Computed values

Task: estimate the DFT (PBEsol) result for the (010) surface of Cd₂ZnTe₃ (space group Cc) (13.5 Å thick film).
Answer: CBM depth below vacuum 3.90 eV

Q: What does HSE03 give for the (112̄0) surface of MgCuAs (space group P3m1) (4.1 Å thick film)?
A: The CBM depth below vacuum is 3.80 eV.